First-principles data

| Compound | System | Theory | Remark | Hirshfeld charge of the reacting Si in the TS [e] | Hirshfeld charge of the reacting C in the TS [e] | Hirshfeld charge of the reacting F in the TS [e] |
|---|---|---|---|---|---|---|
| F/NH-terminated a-Si3N4 (4.3 F/nm², 4.3 NH/nm²) | etch step (*N)2SiF2 + CHF3(g) → (*N)SiF3 + *N(CHF2) (CHF3 breaking the Si-N back bond; once the site has reacted with 1 HF), Si site with initial bond lengths Si-F 1.58, 1.58 Å and Si-N 1.72, 1.74 Å, breaking the 1.72 Å bond, 1.16 nm² cell | r2SCAN+rVV10 | one patch of a glass that a learned potential made; one site of one small amorphous model; the surface is metastable, as it has a lower form | 0.51 | 0.33 | -0.24 |